Q: What does r2SCAN meta-GGA give for bismuth substituting for zirconium in cubic ZrFeF6 (1 in 4) (remark: doubtful: the cells may differ in a second way, such as a distortion that only some of them made, so their differences needn't come from the stated change)?
A: The change in average atomic volume is -7.099 %.